crystal	space group	functional	R at λ = 450 nm [%]	R at λ = 550 nm [%]	R at λ = 633 nm [%]	R at λ = 650 nm [%]
Rh<sub>9</sub>V<sub>2</sub>Ti	P4/mmm	DFT (r2SCAN)	75	76	71	70
Sn<sub>2</sub>In<sub>2</sub>Au<sub>3</sub>	C2/m	DFT (r2SCAN)	76	73	72	71
BaGe	Cmcm	DFT (r2SCAN)	44	40	40	40
Ru<sub>2</sub>YSrSi<sub>2</sub>	P4mm	DFT (r2SCAN)	38	42	40	39
Rh<sub>5</sub>TiY<sub>4</sub>	P4/mmm	DFT (r2SCAN)	39	41	48	51
La3Ta2P2N4	I4/mmm	DFT (r2SCAN)	37	41	38	38
InIr<sub>2</sub>Ca<sub>2</sub>Ge<sub>3</sub>	Cm	DFT (r2SCAN)	41	45	49	50
Pd3Cu2Au7	Fmmm	DFT (r2SCAN)	52	56	60	61
Y<sub>6</sub>Ge<sub>2</sub>AsS<sub>3</sub>	C2/m	DFT (r2SCAN)	32	32	35	35
NbIn	I4/mmm	DFT (r2SCAN)	55	52	55	54
Zr<sub>8</sub>O<sub>2</sub>N	P-3m1	DFT (r2SCAN)	51	55	54	54
Hg2TlBr	Cmcm	r²SCAN+rVV10	55	47	39	38
AuNi<sub>4</sub>Y	F-43m	DFT (r2SCAN)	57	65	66	66
Sc<sub>2</sub>SbS	Pnma	DFT (r2SCAN)	35	35	32	33
VTiB<sub>4</sub>	Immm	DFT (r2SCAN)	51	54	56	56
NbHf<sub>5</sub>Si<sub>4</sub>	P4/m	DFT (r2SCAN)	44	48	50	51
ordered Hf<sub>0.75</sub>Ti<sub>0.25</sub>N	Pm-3m	DFT (r2SCAN)	75	91	91	91
AlInAuCa	Amm2	DFT (r2SCAN)	60	55	56	56
Fe<sub>4</sub>LaB	P6/mmm	DFT (r2SCAN)	54	56	55	54
InAgScCa	F-43m	DFT (r2SCAN)	40	43	46	47
AlGa<sub>2</sub>Zn<sub>6</sub>	P-1	DFT (r2SCAN)	85	83	83	83
NiRhO4	Cmmm	r²SCAN+U	25	44	51	51
Be<sub>3</sub>Ni<sub>2</sub>Co	Cmmm	DFT (r2SCAN)	56	57	57	57
Zn<sub>6</sub>Pd<sub>6</sub>Y	Immm	DFT (r2SCAN)	54	56	63	65
RhScB<sub>4</sub>	Cmmm	DFT (r2SCAN)	50	46	43	42
Ga<sub>4</sub>CuSc<sub>5</sub>	P4/mmm	DFT (r2SCAN)	53	54	54	55
Ag2ZnAlS4	I-4	DFT (r2SCAN)	14	10	10	10
SrIrSb2	Cmcm	r²SCAN+rVV10	42	43	43	43
Zn<sub>9</sub>Pt<sub>2</sub>Ba<sub>3</sub>	Immm	DFT (r2SCAN)	48	50	58	58
Pt<sub>3</sub>YSi	P4mm	DFT (r2SCAN)	52	57	62	63
BiCu<sub>2</sub>Pd<sub>5</sub>Sr<sub>2</sub>	P4/mbm	DFT (r2SCAN)	51	54	55	55
In<sub>3</sub>Co<sub>2</sub>La<sub>3</sub>	C2/m	DFT (r2SCAN)	53	53	53	53